{"compound": "NbP₂Ta", "space_group": "#44", "system": "-1% uniaxial strain along [100]", "method": "MACE-MPA-0 (machine-learned potential)", "energy difference ΔE with respect to the unstrained lattice [meV per atom]": 1.469, "uniaxial normal stress (compression negative) [GPa]": -3.051}
{"compound": "hexagonal GaN", "system": "+2.4% biaxial strain in the (11-20) plane", "method": "r2SCAN", "energy difference ΔE with respect to the unstrained lattice [meV per atom]": 16.32, "mean in-plane stress σ∥ (positive = tensile) [GPa]": 9.386}
{"compound": "Al₂CoNi₂Ti", "space_group": "#38", "system": "+0.8% uniaxial strain along [010]", "method": "EAM (force field)", "remark": "doubtful: it relaxed to a cell whose proportions differ from the given one's by over 8%", "energy difference ΔE with respect to the unstrained lattice [meV per atom]": 0.182, "uniaxial normal stress (compression negative) [GPa]": 0.527}
{"compound": "Sr2ZrTiO6", "space_group": "Fm-3m", "system": "+1% biaxial strain in the (111) plane", "method": "rigid-ion Morse (force field)", "energy difference ΔE with respect to the unstrained lattice [meV per atom]": 2.631, "mean in-plane stress σ∥ (positive = tensile) [GPa]": 3.169}
{"compound": "MgZnSiO4", "space_group": "Imma", "system": "+1.6% biaxial strain in the (001) plane", "method": "PBEsol", "energy difference ΔE with respect to the unstrained lattice [meV per atom]": 2.937, "mean in-plane stress σ∥ (positive = tensile) [GPa]": 3.123}
{"compound": "AgBiI₄", "space_group": "#74", "system": "+3% shear strain between [100] and [001]", "method": "vdW-DF", "energy difference ΔE with respect to the unstrained lattice [meV per atom]": 0.665, "σ_shear [GPa]": 0.161}
{"compound": "MnFeCoNi", "space_group": "Pmm2", "system": "+1.6% uniaxial strain along [100]", "method": "MEAM (force field)", "energy difference ΔE with respect to the unstrained lattice [meV per atom]": 1.530, "uniaxial normal stress (compression negative) [GPa]": 2.598}
{"compound": "GeSi₃Ti₃Zr", "space_group": "#6", "system": "+2.4% biaxial strain in the (001) plane", "method": "MACE-MPA-0 (machine-learned potential)", "energy difference ΔE with respect to the unstrained lattice [meV per atom]": 13.15, "mean in-plane stress σ∥ (positive = tensile) [GPa]": 5.435}
{"compound": "K₂NbO₆Ta", "space_group": "#160", "system": "-2.25% biaxial strain in the (0001) plane, other dimensions held", "method": "PET-OMat-S (machine-learned potential)", "energy difference ΔE with respect to the unstrained lattice [meV per atom]": 14.38, "mean in-plane stress σ∥ (positive = tensile) [GPa]": -7.869}
{"compound": "Ge₃N₈Si₃", "space_group": "#146", "system": "+0.75% uniaxial strain along [0001]", "method": "PET-OMAD-S (machine-learned potential)", "energy difference ΔE with respect to the unstrained lattice [meV per atom]": 0.740, "uniaxial normal stress (compression negative) [GPa]": 2.953}
{"compound": "SnGeSi2O8", "space_group": "Pmmm", "system": "+1.5% uniaxial strain along [010], other dimensions held", "method": "rigid-ion Morse (force field)", "energy difference ΔE with respect to the unstrained lattice [meV per atom]": 3.027, "uniaxial normal stress (compression negative) [GPa]": 6.666}
{"compound": "C₂HfN₃Ti₄", "space_group": "#44", "system": "+2% biaxial strain in the (001) plane, other dimensions held", "method": "PET-OMat-S (machine-learned potential)", "energy difference ΔE with respect to the unstrained lattice [meV per atom]": 15.90, "mean in-plane stress σ∥ (positive = tensile) [GPa]": 11.74}
{"compound": "monoclinic Br₆K₂Sn", "system": "-0.5% biaxial strain in the (001) plane", "method": "SevenNet-l3i5 (machine-learned potential)", "remark": "doubtful: it relaxed to a cell whose proportions differ from the given one's by over 8%", "energy difference ΔE with respect to the unstrained lattice [meV per atom]": 0.036, "mean in-plane stress σ∥ (positive = tensile) [GPa]": -0.027}
{"compound": "InPO4", "space_group": "P3121", "system": "+3% shear strain between [1-100] and [11-20]", "method": "SevenNet-l3i5 (machine-learned potential)", "energy difference ΔE with respect to the unstrained lattice [meV per atom]": 0.395, "σ_shear [GPa]": 0.282}
{"compound": "rock-salt ClLi", "system": "+2% uniaxial strain along [111], other dimensions held", "method": "BLYP", "energy difference ΔE with respect to the unstrained lattice [meV per atom]": 1.091, "uniaxial normal stress (compression negative) [GPa]": 1.190}
{"compound": "Co2PdNiGe4", "space_group": "Pm", "system": "+2% uniaxial strain along [010]", "method": "PET-OMat-S (machine-learned potential)", "energy difference ΔE with respect to the unstrained lattice [meV per atom]": 0.850, "uniaxial normal stress (compression negative) [GPa]": 0.956}
{"compound": "wurtzite SeZn", "system": "+1% uniaxial strain along [0001], other dimensions held", "method": "PET-OMAD-S (machine-learned potential)", "energy difference ΔE with respect to the unstrained lattice [meV per atom]": 0.843, "uniaxial normal stress (compression negative) [GPa]": 1.182}
{"compound": "GaIn₃SSe₃", "space_group": "#156", "system": "+2.25% biaxial strain in the (0001) plane, other dimensions held", "method": "PBE+D3(BJ)", "energy difference ΔE with respect to the unstrained lattice [meV per atom]": 7.428, "mean in-plane stress σ∥ (positive = tensile) [GPa]": 1.885}
{"compound": "tetragonal Cu₂HgI₄", "system": "-1.2% uniaxial strain along [110]", "method": "PET-MAD-S 1.6+D3(BJ) (machine-learned potential)", "energy difference ΔE with respect to the unstrained lattice [meV per atom]": 0.475, "uniaxial normal stress (compression negative) [GPa]": -0.418}
{"compound": "As₃Ga₂In", "space_group": "#156", "system": "+1.6% biaxial strain in the (10-10) plane", "method": "PBEsol+D4", "energy difference ΔE with respect to the unstrained lattice [meV per atom]": 4.789, "mean in-plane stress σ∥ (positive = tensile) [GPa]": 2.002}
{"compound": "GeHfSi₃Ti", "space_group": "#5", "system": "+0.5% uniaxial strain along [100]", "method": "PET-OMAD-S (machine-learned potential)", "energy difference ΔE with respect to the unstrained lattice [meV per atom]": 0.293, "uniaxial normal stress (compression negative) [GPa]": 1.227}
{"compound": "BiTe₃Y", "space_group": "#160", "system": "+1.6% biaxial strain in the (0001) plane", "method": "LDA", "energy difference ΔE with respect to the unstrained lattice [meV per atom]": 3.133, "mean in-plane stress σ∥ (positive = tensile) [GPa]": 1.078}
{"compound": "La₂O₄Zn", "space_group": "#139", "system": "+3.38% shear strain between [110] and [001]", "method": "PBEsol", "energy difference ΔE with respect to the unstrained lattice [meV per atom]": 2.598, "σ_shear [GPa]": 1.894}
{"compound": "AlCo₂Ga", "space_group": "#123", "system": "+0.8% biaxial strain in the (100) plane", "method": "PET-MAD-S 1.6 (machine-learned potential)", "energy difference ΔE with respect to the unstrained lattice [meV per atom]": 1.337, "mean in-plane stress σ∥ (positive = tensile) [GPa]": 2.431}
{"compound": "Ba₂O₉SrTi₃", "space_group": "#65", "system": "+3% biaxial strain in the (001) plane", "method": "SevenNet-l3i5 (machine-learned potential)", "energy difference ΔE with respect to the unstrained lattice [meV per atom]": 20.50, "mean in-plane stress σ∥ (positive = tensile) [GPa]": 8.136}
{"compound": "wurtzite BAs", "space_group": "P63mc", "system": "-1.2% biaxial strain in the (0001) plane", "method": "PBEsol", "energy difference ΔE with respect to the unstrained lattice [meV per atom]": 4.941, "mean in-plane stress σ∥ (positive = tensile) [GPa]": -4.896}
{"compound": "AsCd₂Cl", "space_group": "#156", "system": "+2% uniaxial strain along [0001], other dimensions held", "method": "PW91", "energy difference ΔE with respect to the unstrained lattice [meV per atom]": 0.992, "uniaxial normal stress (compression negative) [GPa]": 0.505}
{"compound": "AlB₄GaMn₄", "space_group": "#12", "system": "+1.5% biaxial strain in the (010) plane, other dimensions held", "method": "PBE", "remark": "doubtful", "energy difference ΔE with respect to the unstrained lattice [meV per atom]": 6.083}
{"compound": "Al₃InO₆", "space_group": "#8", "system": "+0.8% biaxial strain in the (001) plane", "method": "PBEsol", "energy difference ΔE with respect to the unstrained lattice [meV per atom]": 0.513, "mean in-plane stress σ∥ (positive = tensile) [GPa]": 1.277}
{"compound": "HfO₄Zr", "space_group": "#115", "system": "+3.6% shear strain between [001] and [110]", "method": "AM05", "energy difference ΔE with respect to the unstrained lattice [meV per atom]": 1.075, "σ_shear [GPa]": 0.919}
{"compound": "zinc-blende SZn", "space_group": "#216", "system": "+3% biaxial strain in the (001) plane, other dimensions held", "method": "PBEsol", "energy difference ΔE with respect to the unstrained lattice [meV per atom]": 17.54, "mean in-plane stress σ∥ (positive = tensile) [GPa]": 4.559}
{"compound": "ScInN2", "space_group": "Cm", "system": "-2.25% uniaxial strain along [010]", "method": "BLYP", "energy difference ΔE with respect to the unstrained lattice [meV per atom]": 5.724, "uniaxial normal stress (compression negative) [GPa]": -6.504}